{"formula": "In solute at the Σ9 (111)/(1̄1̄5)[11̄0] asymmetric tilt GB in fcc Cu", "case": "one solute per 1.00 nm² of boundary area", "xc": "RPBE", "remark": "the same calculation in r2SCAN missed its lab check", "segregation energy from a substitutional site in bulk Cu (negative if bound) (most stable site) [eV]": -0.55}